{"compound": "Al5N3O3", "space_group": "#25", "method": "diffusion Monte Carlo on cohesion (with LDA's fixed nodes)", "DMC atomization energy per atom [eV/atom]": 5.99}
{"compound": "Sb2Sn2Sr", "space_group": "#166", "method": "HSE06 with spin-orbit coupling", "HSE06+SOC band gap [eV]": 0.00, "E_inv (HSE06, negative for inverted bands) [eV]": -0.07}
{"compound": "InSbSn3", "space_group": "#74", "method": "r2SCAN+rVV10", "enthalpy of formation [eV/atom]": -0.01}
{"compound": "O3Ti2", "space_group": "#70", "method": "r2SCAN+U", "net magnetic moment μ [μB/atom]": 0.00}
{"compound": "CsSrSb", "space_group": "P4/nmm", "method": "r2SCAN+rVV10", "ρ [g/cc]": 4.02, "formation energy ΔEcp relative to the most competing phases [meV atom⁻¹]": -48, "cohesive energy (E_coh) [eV/atom]": 2.84}
{"compound": "AgNSTi", "space_group": "#31", "method": "r²SCAN", "ρ [g/cc]": 5.56, "cohesive energy (E_coh) [eV/atom]": 4.88}
{"compound": "CoO4Sr2", "space_group": "#14", "method": "r²SCAN", "incompressibility [GPa]": 85}
{"compound": "Bi2FeMnO6", "space_group": "#1", "method": "r²SCAN", "mean atomic volume [A^3/atom]": 12.4}
{"compound": "Mg3VN2Se2", "space_group": "Pc", "method": "r2SCAN+rVV10", "Fermi-level density of states [per eV per atom]": 0.05}
{"compound": "BaSn2O5", "space_group": "C2/c", "method": "r²SCAN", "enthalpy of formation [eV/atom]": -2.12}
{"compound": "BaHO6V2", "space_group": "#6", "method": "r2SCAN+U", "net magnetic moment μ [μB/atom]": 0.10}
{"compound": "LiMnPb4S11Ta5", "space_group": "#160", "method": "r2SCAN+rVV10", "ρ [g/cc]": 7.99, "formation energy ΔEcp relative to the most competing phases [meV atom⁻¹]": 22, "cohesive energy (E_coh) [eV/atom]": 5.32, "Fermi-level density of states [per eV per atom]": 0.23}